Computed values

hexagonal TiTa2AlC2 (P63/mmc, no. 194), lattice fixed to that of TiMo2AlC2 / HISS / calculated band gap 0.00 eV
tetragonal Y2ScInN4 (I4/mmm, no. 139), at 3 GPa / TASK / calculated band gap 1.46 eV
Y2InN (R-3m) / DFT-HSE06 / calculated band gap 0.00 eV
trigonal CaMg5As4 (P-3m1, no. 164), -4.5% equibiaxial strain in (10-10) / DFT-HSE06 / calculated band gap 1.27 eV
monoclinic VSbO5 (C2/c, no. 15) / DFT-HSE06 / calculated band gap 3.61 eV
VGe2 (I4/mmm), +5.4% shear strain between [001] and [110] / AM05 / calculated band gap 0.00 eV
monoclinic In2PAs (P21/m, no. 11) / evGW0@r2SCAN / calculated band gap 0.68 eV
BAl3PSb3 (R3m) / r2SCAN+SOC / calculated band gap 0.00 eV
trigonal V3ZrS5Te3 (P3m1, no. 156), lattice fixed to that of Hf3ZrS5Te3 / PBEsol+DMFT / calculated band gap 0.00 eV
trigonal GaAlNAs (P3m1, no. 156) / r2SCAN+D3(BJ)-ATM / calculated band gap 0.00 eV
orthorhombic TiGeO4 (Cmmm, no. 65), uniaxially strained by -0.75% along [001] / DFT-HSE06 / calculated band gap 2.90 eV
stannite Cu2CdGeSe4 (I-42m) / B3PW91 / calculated band gap 1.15 eV; vs expt.: band gap 1.2 eV (α, stannite type)
rhombohedral K3Li3P2 (R-3m, no. 166) / DFT-HSE06 / calculated band gap 1.85 eV
SrMgO2 (P4/nmm), on the lattice of BaMgO2 / PBEsol+D3 / calculated band gap 2.44 eV
tetragonal Ba2PtH4 (I4/mmm, no. 139), lattice fixed to that of Sr2PtH4 / DFT-HSE06 / calculated band gap 2.47 eV
monoclinic WRe2S2Se4 (Cm, no. 8) / HSE06+D3(BJ) / calculated band gap 0.54 eV
theta-Al2O3 / DFT-HSE06 / calculated band gap 6.58 eV; vs expt.: band gap 7.4 eV (θ)
cubic LiZrRhGe (F-43m, no. 216) / PBEsol+DMFT / calculated band gap 1.52 eV
TiS (P-62m) / HISS / calculated band gap 0.00 eV
orthorhombic MgHfN2 (Pnma, no. 62) / HSE12 / calculated band gap 3.00 eV
tetragonal Ni2Si (P4/nmm, no. 129) / DFT-HSE06 / calculated band gap 0.00 eV; vs expt.: Ni2Si (Pnma): band gap 0 eV (metallic, no gap)
trigonal Ga3Al3P2As4 (P3m1, no. 156) / DFT-HSE06 / calculated band gap 1.80 eV
rhombohedral PtAu (R-3m, no. 166) / LDA (VWN) / calculated band gap 0.00 eV; vs expt.: Au0.5Pt0.5 (alloy): band gap 0 eV (metallic, no gap)
orthorhombic Zr3Co (Cmcm, no. 63), [010]–[001] shear strain: +0.75% / DFT-HSE06 / calculated band gap 0.00 eV